DFT results

| Formula | Symmetry | System | Theory | Remark | Result |
|---|---|---|---|---|---|
| polar orthorhombic (Pca21) Hf0.5Zr0.5O2 with Gd on 3.12% of the cation sites and F on 1.56% of the anion sites | - | stress-free, one quasi-random Zr16Hf15GdO63F cell | r2SCAN+rVV10 | not checked against measurements | one third of the trace of the optical dielectric tensor 4.85 |
| gaseous GeF(dmamp) | - | name: (1-dimethylamino-2-methyl-2-propoxo)fluorogermanium | ωB97M-V without VV10//ωB97X-D3(BJ) | - | μ_tot 4.86 D |
| theta-Al2O3 | - | Al vacancy defect, charge 0, spin 3/2, on the Al site with 4 O at a mean 1.77 Å, about C2 symmetry, nucleus: O with 3 Al at 1.75 to 1.85 Å, 2.7 Å from the atom with the most spin, mean of 2 alike | HSE06 | the ground state is unsure | ¹⁷O principal hyperfine coupling constant (smallest in magnitude) -0.23 MHz; ¹⁷O A-tensor eigenvalue of intermediate magnitude -0.67 MHz; ¹⁷O A-tensor eigenvalue of largest magnitude -3.99 MHz; core contribution to the ¹⁷O Fermi contact term 0.98 MHz |
| dissociation of adsorbed CH3OH into adsorbed CH2OH and H on Cl-precovered Rh(111) (7.0 Cl atoms per nm²) | - | 1.01 nm² surface supercell | harmonic transition-state theory on r2SCAN+rVV10//rev-vdW-DF2 | the same calculation in rev-vdW-DF2 missed its lab check on clean surfaces' barriers; the slab's lower magnetic state isn't used | 200 °C forward rate constant, log10(k/s⁻¹) 3.7; 300 °C forward rate constant, log10(k/s⁻¹) 5.2; 400 °C forward rate constant, log10(k/s⁻¹) 6.3; base-10 logarithm of the per-site reverse rate constant in s⁻¹ at 300 °C and unit coverages 8.9; log10 of the probability of reaction per impinging gas molecule at 300 °C, provided the layer does not block it -7.1 |
| the gas-phase dissociative ionization e⁻ + InCl(OiPr) → In(OiPr)⁺ + Cl + 2 e⁻ | - | - | B2GP-PLYP-D3(BJ)//ωB97X-D3(BJ) | not checked against measurements | 0 K thermochemical threshold energy 10.22 eV |
| a-HfO2 with a surface OH coverage of 6.7 per nm² | - | reaction O-H* + HfCp2Me2 → O-Hf(C5H5)Me2* + CpH (HfCp2Me2 = bis(cyclopentadienyl)dimethylhafnium) at a full inhibitor layer of trimethoxy(propyl)silane (bound by Si(nPr)(OMe)3 + H* → SiC5H13O2* + CH4O; 2.5 per nm²), less one molecule per cell,, 1.19 nm² surface unit cell, gas-phase pressure of 10 Pa | transition-state theory on rev-vdW-DF2//r2SCAN+rVV10 | not checked against measurements; from a constrained structure, not a true saddle; one patch of a glass that a learned potential made; with estimated vibrations | log10 of the net turnover frequency in s⁻¹ at 150 °C, neglecting competing reactions -26.0; log10 of the net turnover frequency in s⁻¹ at 250 °C, neglecting competing reactions -21.6; log10 of the net turnover frequency in s⁻¹ at 350 °C, neglecting competing reactions -18.5 |
| near-interfacial Si DB (back bonds to 2 O and 1 Si) in the SiO2/Si0.75Ge0.25(110) structure with Si0.75Ge0.25 constrained in-plane to the Si lattice | - | 1.4 Å into the amorphous SiO2 from interface 1, total charge 0, reaction: Si-H → bare Si + H in a nearby bond | HSE06 | one path at one site in one model; the bonds that change differ from those named; this method missed its lab check | reaction energy 2.44 eV |
| gas-phase reaction AsBr2 → AsBr + Br | - | - | a collision-limit estimate on CCSD(T)//PBE0-D3(BJ) | not checked against measurements | log10 of an upper bound on the high-pressure rate constant in s⁻¹ at 200 °C -11.2; log10 of an upper bound on the high-pressure rate constant in s⁻¹ at 300 °C -6.5; log10 of an upper bound on the high-pressure rate constant in s⁻¹ at 400 °C -3.2 |
| the gas-phase abstraction GeCl2 + H → GeCl + HCl | - | - | transition-state theory with Eckart tunneling on CCSD(T)//ωB97X-D3(BJ) | this method's rates of abstraction were about tenfold off measurements; overstated, as the saddle lies below the reactants; the pair may be trapped as a complex; its basis overbinds saddles with such heavy atoms, so the barrier is probably too low | log10 k at 100 °C (high-pressure limit, k in cm³ molecule⁻¹ s⁻¹) -9.9; log10 k at 200 °C (high-pressure limit, k in cm³ molecule⁻¹ s⁻¹) -10.0; log10 k at 300 °C (high-pressure limit, k in cm³ molecule⁻¹ s⁻¹) -10.0; log10 k at 400 °C (high-pressure limit, k in cm³ molecule⁻¹ s⁻¹) -10.1 |
| gaseous Rh(CO)(NH3) | - | name: ammine(carbonyl)rhodium | ωB97M-V//ωB97X-D3(BJ) | not checked against measurements | vertical ionization potential 6.94 eV |
| bare RuAl(110) | - | surface Ru atom (bonded to 6 Al and 4 Ru, and to Cl of the adsorbate; 0.1 Å above the adsorbate-free surface's top heavy atom; one of 2 alike) beside adsorbed atomic Cl, coverage 1.00 per nm² | r2SCAN+rVV10 | - | distance from Ru to its nearest bonded Al neighbour 2.54 Å; largest bonded Ru–Al distance 2.68 Å; minimum Ru–Ru bond length 2.96 Å; maximum bond distance r_max(Ru–Ru) 3.03 Å; distance from surface Ru to the bonded Cl atom of the adsorbate 2.48 Å |
| gaseous HfCl4(SMe2) | - | name: tetrachloro(dimethyl sulfide)hafnium | ωB97X-D3(BJ) | - | E_ZPE 2.271 eV |
| SiCl2OH* dissociation to SiClOH* + Cl* over the Ru/Si-terminated CsCl-type RuSi(110) slab | - | - | r2SCAN+rVV10//rev-vdW-DF2 | the same calculation in rev-vdW-DF2 missed its lab check | activation barrier relative to the adsorbed reactant 0.71 eV |
| amorphous SiO2 surface at a coverage of 4.1 OH per nm² | - | C atom (in C11H24N3Zr; bonded to H, 2 C and Zr; one of 5 alike) of reacted ZrCp(NMe2)3 (turned into C11H24N3Zr (with H from the slab, on O)), coverage = 0.69/nm2 | r2SCAN+rVV10 | one small patch, and a learned potential made the glass; the surface is metastable, as it has a lower form; other products may be lower | r(C-H) 1.08 Å; C–C bond length 1.41 Å; r(C-Zr) 2.55 Å; perpendicular height above the outermost heavy atom of the adsorbate-free substrate 4.2 Å |
| reaction (MeCp)* + O* → cyclo[C(CH2)CHCHCHCH]* + OH* on Ru(0001) | - | - | harmonic transition-state theory on optB88-vdW//rev-vdW-DF2 | the same calculation in rev-vdW-DF2 missed its lab check on barriers | log10 of the forward rate constant in site⁻¹ s⁻¹ at 200 °C and unit coverages -0.1; log10 of the forward rate constant in site⁻¹ s⁻¹ at 300 °C and unit coverages 2.1; log10 of the forward rate constant in site⁻¹ s⁻¹ at 400 °C and unit coverages 3.7; base-10 logarithm of the per-site reverse rate constant in s⁻¹ at 300 °C and unit coverages 3.8 |
| cubic BN | F-43m | Zn-on-B substitution, 1 × 10^20 defects per cm^3, each with charge +1 and 2 unpaired electrons, no phonon scattering by free carriers | r2SCAN + T-matrix and Boltzmann transport | this method missed its lab check on dopants that give free carriers; the defect's scattering is probably a little low; leaves out scattering by the defect's spin or reorientation; rough, as its spin state depends on the k-points; sensitive to a small gap between the defect's levels | mean defect scattering rate of 3 THz phonons 1.1 ns⁻¹; mean defect scattering rate of 4 THz phonons 5.4 ns⁻¹; mean defect scattering rate of 6 THz phonons 360 ns⁻¹; mean defect scattering rate of 8 THz phonons 220 ns⁻¹; mean defect scattering rate of 12 THz phonons 130 ns⁻¹; mean defect scattering rate of 16 THz phonons 120 ns⁻¹ |
| a free-standing (001) film of 6 cation layers cut from polar orthorhombic (Pca21) ZrO2 | - | polar axis c, with 1 × (O replaced by 2 Cl) on each face per 27 Å² cell, faces named by its polarization as cut | r2SCAN+rVV10 | not checked against measurements; the film left that phase as it relaxed, and what it became depends on the search | mean cation–Cl bond length for 2-coordinate Cl on the positively polarized surface 2.61 Å; ⟨q_Bader⟩ of Cl_2c at the positive polar surface -0.64 e; mean cation–O bond length for 2-coordinate O on the positively polarized surface 1.91 Å; ⟨q_Bader⟩ of O_2c at the positive polar surface -1.14 e; mean cation–O bond length for 4-coordinate O on the positively polarized surface 2.19 Å; ⟨q_Bader⟩ of O_4c at the positive polar surface -1.36 e |
| wurtzite Al0.67Sc0.33N alloyed with B at 8.33% of the cation sites | - | 0 GPa, Al28Sc16B4N48 quasirandom supercell, single configuration, one polar domain | PBEsol | not checked against measurements | piezoelectric coefficient e33 2.34 C m⁻²; piezoelectric coefficient e31 -0.85 C m⁻²; piezoelectric coefficient e15 -0.25 C m⁻²; e31,eff of a substrate-clamped thin film -2.53 C m⁻² |
| tetragonal (P42/nmc) HfO2 with Lu on 12.5% of the cation sites and Nb on 12.5% of the cation sites | - | stress-free, one quasi-random Hf24Lu4Nb4O64 cell | PBEsol | not checked against measurements | one third of the trace of the optical dielectric tensor 5.28 |
| SiCl4 on hydroxylated wurtzite ZnO (10-10) with 3.0 on-top OH, 3.0 bridging OH and 3.0 co-adsorbed H2O molecules per nm² | - | coverage 0.75 per nm², reacted: split into SiOHCl3 (with OH from the surface, unbound) and Cl (on Zn), 1 Si-Cl bond opened | HSE06-D3//r2SCAN+rVV10 | not checked against measurements; other products may be lower | energy of reactive adsorption from the gas phase, negative for exothermic adsorption -1.82 eV |
| GaN(0001)–HfO2 interface structure | - | model's 14 Ga atoms bonded to three N and one O in the GaN in a stack | PBEsol on HSE06 geometries | atoms' shifts narrowly missed their lab check; one small model of the interface | average initial-state Ga 2p core-level shift relative to the mean binding energy inside the GaN -0.02 eV; lower end of the range of initial-state Ga 2p binding energy shifts from the average line inside the GaN -0.36 eV; highest initial-state contribution to the Ga 2p XPS shift from the mean line inside the GaN 0.26 eV |
| cluster of 4 Ti atoms on freestanding single-layer MoS2 with one S vacancy per 16 top-layer S sites | - | without surface reaction | HSE06+D3(BJ)//r2SCAN+rVV10 | the same calculation in r2SCAN+rVV10 missed its lab check; rests on an intact structure that is metastable against reacting with the surface; the program warned about an electronic state; the flat form isn't level | energy of the heaped or upright form less the flat-lying form 1.05 eV |
| F-43m 3C-SiC with Ga impurities filling 3.7% of the C sites (N_Ga = 1.8×10²¹ cm⁻³) | - | periodic neutral impurities, r2SCAN lattice of the undoped host, spin-orbit coupling neglected | LAK on r2SCAN geometries | not checked against measurements | total magnetic moment per dopant 0.96 μB; Ga local moment 0.26 μB; magnetic moment on the nearest neighbors of Ga 0.17 μB |
| GaN | - | defect pair of a Ga vacancy defect and a Sn-on-Ga substitution, charge -1, spin 1/2, about C1 symmetry, nucleus: Ga with 4 N at 1.92 to 1.96 Å, 1.92 Å from the atom with the most spin, the higher in isotropic coupling's size of 2 such | DD-PBE0 on HSE06 geometries | the isotropic part lacks core polarization | ⁶⁹Ga isotropic hyperfine coupling -101 MHz; ⁶⁹Ga anisotropic hyperfine parameter b (A∥ = a + 2b) 1.10 MHz |
| free-standing monolayer 2H-MoTe2 with a vacancy on the Mo site and an adjacent adsorbed H atom | - | - | HSE06 | the same atoms are lower as another defect; may be a broken-symmetry spin state; such sites, shapes and spins missed their lab check | total spin magnetisation (q = -2) 1 μB |
| dissociation of gaseous ZrCl(OH)2 into ZrCl(OH) and OH | - | - | CCSD(T)//ωB97X-D3(BJ) | not checked against measurements; a ground state's spin is unsure | bond cleavage energy at 0 K 5.77 eV |
| ZnInGaO4 | R3m | As on Zn's site, ordered model, charge +1, no free-carrier scattering, averaged over directions | r2SCAN + T-matrix and Boltzmann transport | this method missed its lab check on dopants that give free carriers; the defect's scattering is probably a little low; the real, disordered material conducts heat much less well | κ_lat(300 K) at a defect concentration of 1×10¹⁷ cm⁻³ 24.7 W/(m·K); phonon thermal conductivity at 300 K and a defect density of 1 × 10¹⁸ cm⁻³ 24.6 W/(m·K); κ_lat(300 K) at a defect concentration of 1×10¹⁹ cm⁻³ 23.2 W/(m·K); lattice thermal conductivity at 300 K for a defect concentration of 1 × 10²⁰ cm⁻³ 17.6 W/(m·K); κ_lat(300 K) at a defect concentration of 1×10²¹ cm⁻³ 9.07 W/(m·K) |
| interstitial H near the interface of amorphous Al2O3 on amorphous InGa3Zn2O8 | - | 5.7 Å into the amorphous Al2O3 from interface 2, bonded to 1 O at charge +1, bonded to 2 Al at charge -1 | r2SCAN | one site in one model; one charge is only metastable; the same calculation in HSE06 missed its lab check | +1/0 trap level above the valence band edge of amorphous InGa3Zn2O8 4.54 eV |
| gaseous triisopropoxoaluminium (Al(OiPr)3) | - | C atom (bonded to 3 H and C; one of 6 alike), free molecule | r2SCAN ΔSCF on r2SCAN+rVV10 geometries | its lab check passed, but lacked some of these elements | C 1s core ionization energy (vacuum-level reference, calibrated using one measured peak) 290.27 eV; ΔBE(C 1s) vs. gas-phase CH4 (reference C bonded to 4 H) -0.57 eV; C 1s CLS in the initial-state approximation, relative to C bonded to 4 H in an isolated CH4 molecule 0.14 eV; C 1s BE shift due to final-state effects, referenced to C with 4 bonded H neighbors in CH4 vapor -0.71 eV |
| N vacancy close to the GaN(0001)/Al2O3 interface | - | 1.5 Å into the GaN from interface 1, the Ga face, (0001), of GaN against Al2O3, at a site bonded to 4 Ga, Fermi level at the VBM of GaN, against N2 molecules | HSE06 | one site in one model; not checked against measurements | E_form(q = 0) 4.01 eV; E_form(q = -1) 6.75 eV |
| cubic AgAuZn2 | Fm-3m | - | PBEsol | not checked against measurements | ballistic-limit conductance per cross-sectional area, current crossing the (001) plane 0.900 ×10¹⁵ S/m²; ballistic-limit conductance per cross-sectional area, current crossing the (110) plane 0.879 ×10¹⁵ S/m²; ballistic-limit conductance per cross-sectional area, current crossing the (111) plane 0.910 ×10¹⁵ S/m²; ⟨G/A⟩ in the ballistic limit, averaged over all plane normals 0.894 ×10¹⁵ S/m² |
| amorphous multicomponent oxide with In, Ga and Zn cations in a mole ratio of 1:1:2 | - | 18 In atoms, defect-free, melt-quenched sample 1 | r2SCAN | not checked against measurements; a learned potential made the glass | rms deviation of per-atom initial-state In 1s shifts from their mean 0.32 eV; minimum minus mean In 1s binding energy in the initial-state approximation -0.66 eV; maximum initial-state In 1s binding-energy shift relative to the mean over these atoms 0.62 eV |